First-principles data

hybrid DFT (HSE06) run on tetragonal PbC2O4 (P4_2/mnm, No. 136) finished: calculated bandgap = 3.66 eV
hybrid DFT (HSE06) run on rhombohedral KAgPdCl6 (R3, No. 146) finished: calculated Eg (direct) = 1.62 eV
r²SCAN+rVV10 run on orthorhombic RbHgScF6 (Pmmm, No. 47), ISPIN = 1 finished: ρ = 4.60 g/cm^3, E_coh per atom = 4.34 eV/atom
r²SCAN+rVV10 run on perovskite BaZrS3 finished: volume = 24.9 Å³ per atom
DFT (r2SCAN) run on hexagonal GdNi3Be2 (P6/mmm, No. 191) finished: ρ = 7.91 g/cm^3, decomposition energy (negative if stable) = -5 meV/atom, E_coh per atom = 4.68 eV/atom, density of states at the Fermi energy = 0.42 per eV per atom
r²SCAN+rVV10 run on orthorhombic YZnInTe3 (Cmcm, No. 63) finished: ρ = 5.85 g/cm^3, decomposition energy (negative if stable) = 37 meV/atom, E_coh per atom = 3.61 eV/atom
r²SCAN+U run on rhombohedral CoNbCl6 (R-3, No. 148) (remark: the magnetic order is undecided) finished: site magnetic moment (max.) = 2.63 μ_B, saturation magnetic polarisation Js = 0.00 T
DFT (r2SCAN) run on tetragonal IrO2 (P4_2/mnm, No. 136) finished: E_f = -0.95 eV/atom; vs experimental value: formation enthalpy = -241.5 kJ/mol (298 K)
r²SCAN+U run on rhombohedral CaMnF6 (R-3, No. 148) finished: volume = 13.8 Å³ per atom
r²SCAN+rVV10 run on monoclinic Bi2CuO2I3 (P2_1/m, No. 11) finished: volume = 25.7 Å³ per atom
DFT-PBE run on hexagonal HoAuGe (P6_3mc, No. 186) finished: incompressibility = 94 GPa
r²SCAN+rVV10 run on monoclinic CrTc2O8 (C2/m, No. 12) finished: magnetic moment per atom = 0.00 μ_B/atom